Crystal, Case, Theory, Quadrupole coupling eQVzz/h of ⁶⁹Ga [MHz], Net spin on the atom (in its Voronoi cell) [electrons]
alpha-gallium(III) nitride, "vacancy–Be defect pair (V_Ga–Be_Ga), charge -2, spin 1, about C1 symmetry, nucleus: Ga with 4 N at 1.93 to 1.97 Å, 1.93 Å from the atom with the most spin", r2SCAN on HSE06 geometries, -11.8, -0.004